DFT results

Bi4Ti (1 0 0) in P4/mcc, film thickness 13.9 Å by HSE06 (remark: doubtful: it includes the strain energy of another functional's geometry) -> surface energy 0.23 J/m²